r2SCAN on r2SCAN+rVV10 geometries gives the reaction Ti-O + HF → Ti-F + H-O of one molecule with one Ti-O bond in glassy TiO2 (at one 1.78 Å bond picked for a low transition state, with the attacked Ti bonded to 5 O, and the leaving O to 2 Ti at an angle of 131° to the bond) (remark: not checked against measurements; a learned potential made the glass; other bonds change too; the search is unsure in glasses with a metal; the energy may include a settling of the glass) an energy of the molecular precursor state relative to the gas-phase molecule plus the empty glass of -0.13 eV.